First-principles data

1. BiRbCl6 [R-3m, No. 166]: HSE density 2.956 g/cm³, mean distance to the nearest neighbour 2.664 Å, lattice constant a 7.122 Å, lattice constant c 19.46 Å, mean distance from the Rb site to its 12 nearest neighbours 3.992 Å
2. Sn2NiPd3Sb6 [R-3, No. 148], +1.5% biaxial strain in the (10-10) plane, other dimensions held: BEEF-vdW density of states within about 0.4 eV of the Fermi level 0.450 states/eV per atom
3. Ir7Hf [Fm-3m, No. 225]: GGA-PBEsol density of states within about 0.2 eV of the Fermi level 0.734 states/eV per atom, shear modulus (Hill average) 202.8 GPa, Young's modulus (Hill average) 508.8 GPa, elastic constant C11 549.5 GPa, elastic constant C12 242.7 GPa, elastic constant C44 244.6 GPa
4. CuRuW [I4mm, No. 107], -1% biaxial strain in the (110) plane: GGA-PBEsol volume 13 Å³ per atom
5. Al4GaIn3SbAs7 [Pm, No. 6], +1.2% biaxial strain in the (100) plane: GGA-PBEsol energy relative to the unstrained cell 2.286 meV/atom, mean in-plane stress, positive in tension 1.213 GPa
6. Zn2Pb4Se3Te3 [C2/m, No. 12]: SevenNet-0 (machine-learned potential) (remark: without LO-TO splitting) highest zone-center phonon 140 cm⁻¹
7. Sc2VAsO8 [Amm2], on the lattice of Sc2NbVO8: r²SCAN electron effective mass 1.91 electron masses
8. Ti2WSiC4 [P3m1, No. 156]: LDA density of states within about 0.2 eV of the Fermi level 0.333 states/eV per atom
9. Ag3SbTe4 [C2/m, No. 12]: WC (remark: doubtful: it includes the strain energy of another functional's geometry) formation energy 0.0 eV per atom
10. Y4GeBiSe2 [Imma, No. 74], at 0.5 GPa: GGA-PBEsol density of states within about 0.4 eV of the Fermi level 0.288 states/eV per atom
11. AuCo4Ta [F-43m, No. 216], no spin: WC (remark: doubtful: it includes the strain energy of another functional's geometry) energy relative to the ferromagnetic start 30.63 meV per Co atom
12. Al3RuTa2 [P63/mmc, No. 194]: HSE (remark: doubtful: it includes the strain energy of another functional's geometry) formation energy -0.5 eV per atom